## NiZr3S (Pnma, orthorhombic)
DFT-r2SCAN results
resistivity times mean free path along worst axis: 52.1 ×10⁻¹⁶ Ω m²

## C15H11FN2O3S (P-1)
r2SCAN+rVV10 results
mean electron effective mass: 4.80 m_e

## Zr2As5 (Cmcm, orthorhombic)
r2SCAN+rVV10 results
mean Bader charge (Zr): 1.69 e
mean Bader charge (As): -0.68 e

## Ir6Rh5Fe (Immm, orthorhombic)
DFT-r2SCAN results
states at the Fermi level: 1.03 per eV per atom